DFT results

Si: silicon with 3 N and 1 Si added, in charge state +1, structure c219aa was studied in r2SCAN meta-GGA, where its net change in energy since the start equals -0.75 eV.